DFT results

crystal, system, functional, result
Hf0.5Zr0.5O2 in the polar orthorhombic Pca2_1 structure with S substituted on 6.25% of the anion sites, "stress-free, one Hf16Zr16O60S4 SQS, most favourable unconstrained ferroelectric reversal path identified in a cell of 32 f.u.", r²SCAN+rVV10, volume per cation site (at the transition state) 34.51 Å³; calculated band gap (at the transition state) 3.01 eV
antipolar orthorhombic (Pbca) Hf0.5Zr0.5O2 co-doped with 6.25 cat.% Ge and 6.25 cat.% Ti, "stress-free, Hf14Zr14Ge2Ti2O64 SQS supercell, one configuration", r²SCAN+rVV10, volume per cation site 32.58 Å³